{"compound": "La3Au2N", "space_group": "Cmcm", "method": "r²SCAN", "2p-projected electron count per N site in the occupied bands": 3.8, "EF-referenced center of mass of the occupied N 2p partial DOS [eV]": -3.06}
{"compound": "Ni2BiTe", "space_group": "P-6m2", "method": "r²SCAN", "3d-projected electron count per Ni site in the occupied bands": 9.0, "EF-referenced center of mass of the occupied Ni 3d partial DOS [eV]": -1.82, "6s-projected electron count per Bi site in the occupied bands": 1.9, "EF-referenced center of mass of the occupied Bi 6s partial DOS [eV]": -11.31, "6p-projected electron count per Bi site in the occupied bands": 3.3, "EF-referenced center of mass of the occupied Bi 6p partial DOS [eV]": -3.73}
{"compound": "LaY2Ni2B2N3", "space_group": "I4/mmm", "method": "r²SCAN", "3d-projected electron count per Ni site in the occupied bands": 8.7, "EF-referenced center of mass of the occupied Ni 3d partial DOS [eV]": -2.50, "2p-projected electron count per B site in the occupied bands": 2.3, "EF-referenced center of mass of the occupied B 2p partial DOS [eV]": -4.63, "2p-projected electron count per N site in the occupied bands": 4.0, "EF-referenced center of mass of the occupied N 2p partial DOS [eV]": -3.80}
{"compound": "Ti3Ga", "space_group": "Pmmn", "method": "r²SCAN", "3d-projected electron count per Ti site in the occupied bands": 2.9, "EF-referenced center of mass of the occupied Ti 3d partial DOS [eV]": -1.30, "4s-projected electron count per Ga site in the occupied bands": 1.2, "EF-referenced center of mass of the occupied Ga 4s partial DOS [eV]": -6.92, "4p-projected electron count per Ga site in the occupied bands": 2.8, "EF-referenced center of mass of the occupied Ga 4p partial DOS [eV]": -2.54}
{"compound": "C12H16CoN2O8", "space_group": "Imm2", "method": "r2SCAN+rVV10", "2p-projected electron count per C site in the occupied bands": 2.5, "occupied C 2p band center relative to the valence band maximum [eV]": -5.72, "2p-projected electron count per O site in the occupied bands": 4.9, "occupied O 2p band center relative to the valence band maximum [eV]": -4.83}
{"compound": "Y3Mg2RhPt2Zn", "space_group": "Amm2", "method": "r²SCAN", "3d-projected electron count per Zn site in the occupied bands": 10, "EF-referenced center of mass of the occupied Zn 3d partial DOS [eV]": -7.23}
{"compound": "BaCo2Si2O7", "space_group": "C2/c", "method": "r2SCAN+U", "2p-projected electron count per O site in the occupied bands": 5.2, "occupied O 2p band center relative to the valence band maximum [eV]": -3.47}
{"compound": "K3PaTa2O9", "space_group": "P-3m1", "method": "r²SCAN", "3p-projected electron count per K site in the occupied bands": 6.0, "occupied K 3p band center relative to the valence band maximum [eV]": -11.43, "6d-projected electron count per Pa site in the occupied bands": 1.7, "occupied Pa 6d band center relative to the valence band maximum [eV]": -2.92, "5f-projected electron count per Pa site in the occupied bands": 1.5, "occupied Pa 5f band center relative to the valence band maximum [eV]": -1.77}